- O9 S2 Zn3 in P2₁/m, no. 11, small hole polaron: r²SCAN trapping energy 0.58 eV, level above valence band 2.06 eV, distortion energy 1.48 eV